First-principles data

Compound	Space group	Case	Theory	Result
GeSi5	C2/m	+3.6% biaxial strain in the (100) plane, other dimensions held	PBEsol	energy relative to the unstrained structure 32.35 meV/atom; half-trace of the in-plane stress tensor (compression negative) 6.578 GPa
InScNAs	P3m1	on the lattice of InGaNAs	LDA	density of states within about 0.2 eV of the Fermi energy 0.465 states/eV per atom